| Crystal | Symmetry | Functional | Result |
|---|---|---|---|
| Ag₇Te | Fm3̄m, no. 225 | r2SCAN | K0 86 GPa |
| TiVMoCo | P4mm, no. 99 | r2SCAN | Vzz(Ti) 1.03 ×10²¹ V/m²; EFG asymmetry (Ti) 0.00; Ti NQCC (absolute value) 6.17 MHz; highest-frequency Ti NQR line 1.32 MHz; Vzz(V) 1.24 ×10²¹ V/m²; EFG asymmetry (V) 0.00 |